Calculated properties

La2TeH4 (R-3m, no. 166); LDA; hole conductivity effective mass (directional harmonic mean): 0.657 m₀
KNa4CuO2Se (P4/mmm, no. 123); PBEsol; hole conductivity effective mass (directional harmonic mean): 1.733 m₀; G_VRH: 16.99 GPa; VRH Young's modulus: 43.89 GPa; elastic stiffness constant C11: 63.28 GPa; elastic stiffness constant C12: 16.96 GPa